When Mg2C3 (Pnnm) (-3.6% biaxial strain in the (001) plane, other dimensions held) is calculated with DSH, the computed band gap is 3.24 eV. We ran MACE-MPA-0 (machine-learned potential) on Al₆N₂P₃As (P3m1) and found that its elastic constant C44 is 36.93 GPa, its Poisson's ratio (Hill average) is 0.330, its Vickers hardness (empirical estimate) is 5.838 GPa, its longitudinal speed of sound in a polycrystal is 7.337 km/s, its transverse speed of sound in a polycrystal is 3.698 km/s and its elastic Debye temperature is 475.4 K. We ran DFT (r2SCAN) on GaAl₃Sb₃As (Pmm2) ((100)-plane biaxial strain: -1.5%) (remark: without LO-TO splitting) and found that its top optical phonon is 355 cm-1. We ran DFT (r2SCAN) on LaYZn₂In₂ (P3̄m1) (remark: without LO-TO splitting) and found that its top optical phonon is 187 cm-1. When La4SnP (P4/mmm) is calculated with DFT (r2SCAN), the volume is 33.1 Å³/atom. We ran LAK on Sc2IrCo (Fm-3m) and found that its volume is 17.0 Å³/atom. We ran HISS on Cd₄SnSe₅ (I4/mmm) (keeping the Cd₄SnS₅ lattice) and found that its computed band gap is 0.00 eV. When K₂NaLiZn₂Se₄ (C222) (keeping the K₂NaLiZn₂Te₄ lattice) is calculated with DFT (PBEsol), the lowest optical phonon at the zone centre (negative if imaginary) is -29.24 cm⁻¹.